First-principles data

[DFT-r2SCAN] ordered In0.25Ga0.75As0.75Sb0.25 (Cm, monoclinic): hole eff. mass (directional harmonic avg.) = 0.064 mₑ